First-principles data

When YGa2AlN4 [P3m1] is calculated with r2SCAN, the computed smallest direct gap is 2.507 eV.

When PbHf2SiO8 [Pm] is calculated with MS2 (remark: doubtful: it includes the strain energy of another functional's geometry), the energy of formation is -2.5 eV/atom.